{"formula": "hexagonal EuPdP", "sg": "P6_3/mmc", "xc": "DFT-r2SCAN", "Eu 5d partial density of states at the Fermi level per eV per Eu atom": 0.25, "Eu 4f partial density of states at the Fermi level per eV per Eu atom": 2.62, "Pd 4d partial density of states at the Fermi level per eV per Pd atom": 0.34, "P 3p partial density of states at the Fermi level per eV per P atom": 0.47}
{"formula": "Y2O2S", "sg": "Immm", "xc": "DFT-r2SCAN", "average QTAIM charge of Y [e]": 2.17, "average QTAIM charge of O [e]": -1.45, "average QTAIM charge of S [e]": -1.44}
{"formula": "monoclinic RbCoMoCl6", "sg": "C2", "xc": "r²SCAN+U+rVV10", "volume per atom [Å^3/atom]": 28.3}
{"formula": "rhombohedral Pd3Te4", "sg": "R-3m", "xc": "r²SCAN+rVV10", "interband contribution to ε2 at 0.5 eV": 69, "interband contribution to ε2 at 0.75 eV": 73, "interband contribution to ε2 at 1 eV": 60, "interband contribution to ε2 at 1.25 eV": 46, "interband contribution to ε2 at 1.5 eV": 35, "interband contribution to ε2 at 2 eV": 16}
{"formula": "orthorhombic SrLaAgS3", "sg": "Cmcm", "xc": "r²SCAN+rVV10 shifted to the HSE06 gap", "long-wavelength refractive index": 2.42, "high-frequency relative permittivity": 5.84, "589 nm refractive index": 2.56, "zero-frequency electronic birefringence Δn(0)": 0.057, "Δn at 589 nm": 0.061, "Abbe number (νd)": 13}
{"formula": "hexagonal Sc3RhZn3Ge2", "sg": "P-62m", "xc": "DFT-r2SCAN", "elastic stiffness constant C11 [GPa]": 167, "elastic stiffness constant C12 [GPa]": 58.7, "elastic stiffness constant C13 [GPa]": 87.7, "elastic stiffness constant C33 [GPa]": 160, "elastic stiffness constant C44 [GPa]": 73.2}
{"formula": "orthorhombic EuCu2", "sg": "Imma", "xc": "DFT-r2SCAN", "bulk modulus K [GPa]": 61}
{"formula": "Ce6TiSi2S14", "sg": "P3", "xc": "DFT-r2SCAN", "hole effective density of states (Nv) at 300 K [per cm³]": 2.8e+20, "separation of the two highest valence bands in the VBM spin channel [eV]": 0.00, "separation of the valence-band edges of the two spin channels [eV]": 1.72}